First-principles data

Q: What does r2SCAN+rVV10 give for a neutral Mo vacancy defect in 2H-MoS2 in P6_3/mmc, No. 194 (Mo-rich)?
A: The energy of formation is 7.37 eV.